Calculated properties

A surface Ru atom (bonded to 9 Ru, and to O of the adsorbate; 1.2 Å below the adsorbate-free surface's top heavy atom) beside intact adsorbed acetone on 0.25 ML O(hcp)/Ru(0001)-(2×2) (coverage = 0.99/nm2) was studied in r²SCAN ΔSCF on r²SCAN+rVV10 geometries, where its Fermi-referenced Ru 3d5/2 XPS binding energy calibrated to a single measured peak equals 279.75 eV, its Ru 3d5/2 binding energy shift relative to the substrate peak equals -0.25 eV, its Ru 3d5/2 CLS in the initial-state approximation, relative to the substrate peak equals -0.21 eV and its final-state term of ΔEB(Ru 3d5/2) relative to the substrate peak equals -0.04 eV.